Calculated properties

crystal, symmetry, system, theory, calculated smallest direct gap [eV]
Cu2CdGeSe2Te2, C2, -, HSE06, 0.832
C6H12O2, P-1, -, DD-RSH-CAM, 10.79
monoclinic C10F4N4S4, P2_1/c, at the lattice parameters of C10H4N4S4, HSE06+D3(BJ), 2.116
Al3PAs2, I-4m2, on the lattice of Ga3PAs2, MN15, 3.805
tetragonal SnZnAu2S4, I-42m, -, r2SCANh, 0.227
orthorhombic AlIn3As2Sb2, Amm2, -, HSE06, 0.419
Cd7ZnSeTe7, R3m, -, r2SCAN, 0.855
monoclinic Rb8SeSTe2, P2/m, -, vdW-DF-C09, 1.721